Computed values

crystal; space group; case; theory; remark; result
TiMn4Mo5; P4/mmm; -; r2SCAN; doubtful; "elastic stiffness coefficient c13 125.6 GPa; elastic stiffness coefficient c33 191.6 GPa; elastic stiffness coefficient c44 54.00 GPa; highest spin moment of any atom 2.753 μ_B; VRH Poisson's ratio 0.359; longitudinal sound velocity vl (polycrystalline) 5.024 km s⁻¹"
VCrPt6; P4/mmm; -; HSE06; -; "elastic stiffness coefficient c13 175.1 GPa; elastic stiffness coefficient c33 330.2 GPa; elastic stiffness coefficient c44 106.8 GPa; highest spin moment of any atom 3.547 μ_B; VRH Poisson's ratio 0.318; longitudinal sound velocity vl (polycrystalline) 4.376 km s⁻¹"
Fe7Pt; I4/mmm; -; r2SCAN; -; "elastic stiffness coefficient c13 160.7 GPa; elastic stiffness coefficient c33 269.2 GPa; elastic stiffness coefficient c44 106.7 GPa; highest spin moment of any atom 2.961 μ_B; VRH Poisson's ratio 0.320; longitudinal sound velocity vl (polycrystalline) 5.523 km s⁻¹"
CrCu2; I4/mmm; -; r2SCAN; "not the ground state; doubtful"; "elastic stiffness coefficient c13 151.5 GPa; elastic stiffness coefficient c33 271.0 GPa; elastic stiffness coefficient c44 105.2 GPa; VRH Poisson's ratio 0.377; longitudinal sound velocity vl (polycrystalline) 5.564 km s⁻¹; transverse acoustic velocity vT in polycrystalline form 2.473 km s⁻¹"
HgZn5S5Se; P3m1; -; LDA; -; "elastic stiffness coefficient c13 50.80 GPa; elastic stiffness coefficient c33 152.7 GPa; elastic stiffness coefficient c44 25.45 GPa; VRH Poisson's ratio 0.329; longitudinal sound velocity vl (polycrystalline) 4.742 km s⁻¹; transverse acoustic velocity vT in polycrystalline form 2.394 km s⁻¹"
Hf5Mn4Cu; P4/mmm; -; LDA; -; "elastic stiffness coefficient c13 125.9 GPa; elastic stiffness coefficient c33 249.3 GPa; elastic stiffness coefficient c44 40.00 GPa; highest spin moment of any atom 0.627 μ_B; E_MCA (positive: easy axis, negative: easy plane) -0.048 meV/atom; Ku -0.516 MJ/m³"
Ti2FeF9; P-3m1; -; PBEsol; -; "elastic stiffness coefficient c13 86.50 GPa; elastic stiffness coefficient c33 128.2 GPa; elastic stiffness coefficient c44 72.93 GPa; highest spin moment of any atom 3.555 μ_B; VRH Poisson's ratio 0.319; longitudinal sound velocity vl (polycrystalline) 7.146 km s⁻¹"
FeCo4Pt; P6/mmm; -; PBEsol; -; "elastic stiffness coefficient c13 130.9 GPa; elastic stiffness coefficient c33 414.2 GPa; elastic stiffness coefficient c44 51.86 GPa; highest spin moment of any atom 2.676 μ_B; VRH Poisson's ratio 0.329; longitudinal sound velocity vl (polycrystalline) 5.500 km s⁻¹"
Ti2WMoCo8; P3m1; -; PBEsol; -; "elastic stiffness coefficient c13 153.2 GPa; elastic stiffness coefficient c33 419.4 GPa; elastic stiffness coefficient c44 87.59 GPa; highest spin moment of any atom 0.791 μ_B; VRH Poisson's ratio 0.300; longitudinal sound velocity vl (polycrystalline) 6.274 km s⁻¹"
FeI4; I-42m; -; rVV10; -; "elastic stiffness coefficient c13 14.37 GPa; elastic stiffness coefficient c33 21.20 GPa; elastic stiffness coefficient c44 5.14 GPa; highest spin moment of any atom 3.230 μ_B; VRH Poisson's ratio 0.376"
Mg2BeCd3S6; P3m1; -; PBEsol; -; "elastic stiffness coefficient c13 46.53 GPa; elastic stiffness coefficient c33 115.9 GPa; elastic stiffness coefficient c44 15.70 GPa; VRH Poisson's ratio 0.376; longitudinal sound velocity vl (polycrystalline) 4.838 km s⁻¹; transverse acoustic velocity vT in polycrystalline form 2.157 km s⁻¹"
Be2CuScTe4; I-42m; constrained to the Be2CuGaTe4 lattice; r2SCAN; -; "elastic stiffness coefficient c13 66.10 GPa; elastic stiffness coefficient c33 94.02 GPa; elastic stiffness coefficient c44 15.44 GPa; VRH Poisson's ratio 0.400; longitudinal sound velocity vl (polycrystalline) 4.144 km s⁻¹; transverse acoustic velocity vT in polycrystalline form 1.691 km s⁻¹"